Calculated properties

| Crystal | Space group | System | Theory | Result |
|---|---|---|---|---|
| GaN | - | Fe_i center, charge +2, spin 2, about Cs symmetry, nucleus: Ga with 4 N at 1.85 to 2.07 Å and 1 Fe at 2.40 Å, 2.4 Å from the atom with the most spin, mean of 2 alike | DFT-HSE06 | nuclear quadrupole coupling constant (NQCC) of gallium-69 -46.5 MHz; asymmetry parameter of the electric-field-gradient (EFG) tensor 0.40; net unpaired spin inside the atomic Voronoi polyhedron -0.002 electrons; N_s↑ − N_s↓ in the atom's PAW sphere -0.004 electrons; p contribution to the site's PAW-sphere spin magnetisation -0.005 electrons; integrated d spin density inside the atomic PAW sphere 0.005 electrons |
| InGaZnO4 | P2/m, No. 10 | Al_Zn–N_O, Ga and Zn ordered in rows, charge +1, spin 1/2, on the O site with 2 Ga and 2 Zn at a mean 2.03 Å, about Cs symmetry, nucleus: Ga with 4 O at 1.87 to 2.17 Å and 1 N at 1.96 Å, 1.96 Å from the atom with the most spin, mean of 2 alike | r2SCAN on HSE06 geometries | nuclear quadrupole coupling constant (NQCC) of gallium-69 12.5 MHz; net unpaired spin inside the atomic Voronoi polyhedron -0.010 electrons |
| β-Ga2O3 | C2/m | Cr on Ga's site, charge 0, spin 3/2, on the Ga site with 6 O at a mean 2.00 Å, about Cs symmetry, nucleus: Ga with 4 O at 1.83 to 1.86 Å, 3.3 Å from the atom with the most spin | DFT-HSE06 | nuclear quadrupole coupling constant (NQCC) of gallium-69 15.3 MHz; asymmetry parameter of the electric-field-gradient (EFG) tensor 0.76; net unpaired spin inside the atomic Voronoi polyhedron 0.003 electrons; N_s↑ − N_s↓ in the atom's PAW sphere 0.001 electrons; p contribution to the site's PAW-sphere spin magnetisation 0.002 electrons |